First-principles data

carborundum (SiC) (F$\bar{4}$3m), Fe substituting for Si at the C core of a 90° Shockley partial, Burgers vector 1/6⟨112⟩, line along ⟨110⟩, glide plane (111), core structure: glide set, with the double-period reconstruction, one defect per 12.3 Å of line by DFT-r2SCAN => distance from Fe to its nearest atom (at the core, charge 0) 1.92 Å, Löwdin charge of Fe (at the core, charge 0) 1.30 e, Hirshfeld moment of Fe (at the core, charge 0) 3.20 μB, distance of its best site from the core's centre (charge 0) 0.7 Å, excess Voronoi volume of its best site in the clean core (charge 0) 5.1 %